CoCp2 adsorbed on bare monoclinic HfO2(001), molecular adsorption, coverage 0.95 nm⁻²
functional: r2SCAN+rVV10
remark: partly dissociated, with a bond stretched by over 18%; the surface is metastable, as it has a lower form; a bond of the surface opens
Bader charge on the adsorbate (net, positive for electron loss): 0.07 e
ΔE_vac on adsorption: -1.09 eV
absolute value of the Hirshfeld magnetic moment on the adsorbate: 1.00 μB

diamond cubic silicon (space group Fd-3m), Bi-Te pair (Bi(Si)–Te(Si)), charge 0, spin 1/2, about C3v symmetry, nucleus: Si with 4 Si at 2.36 Å, 4.48 Å from the atom with the most spin, mean of 3 alike, the higher in isotropic coupling's size of 2 such
functional: HSE06
remark: probably depends on the cell's size; the isotropic part lacks core polarization
²⁹Si isotropic hyperfine coupling constant: -21.3 MHz
anisotropic part b of the silicon-29 hyperfine interaction (where A∥ = a + 2b): 0.14 MHz

gaseous WCl3Br, name: bromotrichlorotungsten
functional: binary-encounter-Bethe (BEB) theory on G0W0 levels//ωB97X-D3(BJ)
remark: not checked against measurements
total electron-impact ionization cross section at 10 eV: 0.280 Å²
total electron-impact ionization cross section at 12 eV: 0.749 Å²
total electron-impact ionization cross section at 15 eV: 3.32 Å²
total electron-impact ionization cross section at 20 eV: 8.32 Å²
total electron-impact ionization cross section at 30 eV: 14.5 Å²
total electron-impact ionization cross section at 50 eV: 18.9 Å²

amorphous phase of In-Ga-Zn-O with 1:4:1 cation stoichiometry, O atom (bonded to 3 Ga; 2.73 Å from the defect) at an O vacancy (charge +2; the missing O was bonded to 1 In and 3 Ga; nearest metals Ga at 2.1 Å, Ga at 2.2 Å, Ga at 2.3 Å, In at 2.5 Å and Ga at 3.1 Å)
functional: LAK on r2SCAN geometries
remark: such values missed their lab check; a learned potential made the glass; includes a lasting rearrangement of the glass
NQCC C_Q for ¹⁷O: 6.29 MHz